crystal & system & functional & remark & E_vac − E_CBM [eV] \\
\hline
At2Sn & nanosheet, 2L, parallel orientation, At eclipsing At & sX-LDA & - & 4.15 \\
Po3Bi2 & sheet, two layers, turned 180°, Po over a deeper Po & HSEsol & - & 4.57 \\
CaClSTl & nanosheet, bilayer, 0° twist, Tl atop Cl & rev-vdW-DF2 & doubtful & 6.27 \\
BrLuO & nanosheet, 2L, parallel orientation, Br eclipsing Br & vdW-DF-C09 & - & 3.47 \\
BSe & sheet, two layers, parallel, Se over B & HSE06+D3 & - & 2.74 \\
GaInSe2 & nanosheet, bilayer, 180° twist, Se on top of Se & DFT (LDA) & doubtful & 4.41 \\
Ca2In2S5 & nanosheet & HSE06+D3 & - & 4.27 \\
PbZnSeTe & sheet, two layers, parallel, Se over Zn & DFT (LDA) & doubtful & 4.82 \\
At2Pb & nanosheet, bilayer, 0° twist, At atop Pb & r2SCAN+rVV10+SOC & - & 4.27 \\
Bi2Pb2S5 & nanosheet, bilayer, parallel stacking, S above subsurface S & DFT-HSE06 & - & 5.17 \\
CaMgSbI & sheet, two layers, parallel, I over Sb & HSE06+D3 & - & 3.49 \\
S2Si & nanosheet, bilayer, 180° twist, S above subsurface S & HSE06+D3 & - & 4.77 \\
Sc2Se3 & nanosheet & rev-vdW-DF2 & - & 5.06 \\
Ga2Mg2S5 & nanosheet, 2L, parallel orientation, S eclipsing S & HISS & - & 3.47 \\
F2NpO2 & nanosheet & BEEF-vdW & - & 7.55 \\
HSe2V & nanosheet, bilayer, 0° twist, Se atop V & r2SCAN+D3(BJ) & - & 4.46 \\
GeSnTe2 & nanosheet, bilayer, twist angle 180°, Sn above subsurface Te & mTASK & doubtful & 4.56 \\
Bi2Po2S & nanosheet, bilayer, 0° twist, Po atop S & rev-vdW-DF2 & - & 4.63 \\
MgO6Si2Sn & nanosheet & HSE12 & doubtful & 0.69 \\
AsGaSiTe & nanosheet, 2L, parallel orientation, Te eclipsing Te & BEEF-vdW & doubtful & 4.74 \\
SSb2Se2 & nanosheet, 2L, parallel orientation, Se eclipsing Se & rev-vdW-DF2 & - & 5.08 \\
GaSe & nanosheet, 2L, parallel orientation, Se eclipsing Se & PBEsol+D3(BJ) & - & 3.82 \\